DFT results

Q: What does r2SCAN+rVV10 give for the reaction Ge-Se + HF → Ge-F + H-Se of one molecule with one Ge-Se bond in amorphous GeSe (at one 2.37 Å bond picked as typical, with the attacked Ge bonded to 2 Se and 2 Ge, and the leaving Se to 2 Ge at an angle of 107° to the bond, in the product) (remark: a learned potential made the glass)?
A: The Ge–Se distance for the scissile bond (attacked to departing atom) is 3.47 Å, the distance from the molecule-derived F to the attacked Ge site is 1.81 Å, the separation between the incoming molecule's F and the transferred H is 4.11 Å and the separation between the departing selenium and the hydrogen being transferred is 1.48 Å.

Q: What does r2SCAN+rVV10 give for the reaction Ge-Se + H2O → Ge-OH + H-Se of one molecule with one Ge-Se bond in GeSe$_2$ glass (pre-reaction complex at one 2.41 Å bond chosen for a low-energy transition state, attacked Ge bonded to 4 Se, leaving Se bonded to 2 Ge, Ge–Se–Ge angle 108°) (remark: a learned potential made the glass)?
A: The Ge–Se distance for the scissile bond (attacked to departing atom) is 2.42 Å, the distance from the molecule-derived O to the attacked Ge site is 3.55 Å, the separation between the incoming molecule's O and the transferred H is 0.97 Å and the separation between the departing selenium and the hydrogen being transferred is 2.77 Å.